{"formula": "zinc-blende gallium arsenide", "sg": "No. 216", "case": "Ga on the As site adjacent to a substitutional Zn impurity at the Ga site (Ga_As–Zn_Ga), in its lowest form at each charge", "xc": "HSE06 hybrid DFT", "defect relaxation volume for q = 0 [Å3]": 8.6, "lower bound over defect orientations of the formation energy change per unit tensile biaxial strain in the (001) plane, defect charge 0 [meV/%]": -66, "(dE_f/dε_∥)_max over orientations, (001) biaxial strain, tension positive, q = 0 [meV/%]": -34, "minimum ∂E_form/∂ε over orientations, uniaxial tension along [110] with lateral relaxation, charge state 0 [meV/%]": -75, "dE_f/dε for uniaxial stress ∥ [110] (ε > 0 in tension, q = 0, max. over orientations) [meV/%]": 10}
{"formula": "m-hafnium oxide", "case": "substitutional C impurity at the O site adjacent to a substitutional Sr impurity at the Hf site (C_O–Sr_Hf), charge -1, spin 1/2, on the O site with 3 Hf at a mean 2.08 Å, about C1 symmetry, nucleus: C with 1 O at 1.47 Å and 2 Hf at 2.15 to 2.25 Å, part of the defect and with the most spin", "xc": "r2SCAN on HSE06 geometries", "N↑ − N↓ in the atom's Voronoi cell [electrons]": 0.713}